First-principles data

crystal, symmetry, method, result
orthorhombic C₈H₈Cl₄N₄Pt, Cmce, r2SCAN+rVV10, electron density of states mass 11 m_e; effective density of conduction states at 300 K 9.2e+20 per cm³; distance to the next conduction band 0.00 eV; hole mass 4.9 m_e; hole density of states mass 11 m_e; effective density of valence states at 300 K 8.6e+20 per cm³
monoclinic SrBiO₂(NO₃), Cm, r²SCAN, electron density of states mass 4.0 m_e; effective density of conduction states at 300 K 2e+20 per cm³; distance to the next conduction band 0.14 eV; hole mass 2.3 m_e; hole density of states mass 2.3 m_e; effective density of valence states at 300 K 8.8e+19 per cm³
Ag6InF12, R-3, r²SCAN, electron density of states mass 11 m_e; effective density of conduction states at 300 K 8.9e+20 per cm³; distance to the next conduction band of its spin 0.00 eV; distance to the conduction bottom of the other spin 1.90 eV; hole mass 8.9 m_e; hole density of states mass 12 m_e
V2O3F3, P1, r2SCAN+U, electron density of states mass 14 m_e; effective density of conduction states at 300 K 1.3e+21 per cm³; distance to the next conduction band of its spin 0.10 eV; hole density of states mass 17 m_e; effective density of valence states at 300 K 1.8e+21 per cm³; distance to the next valence band of its spin 0.02 eV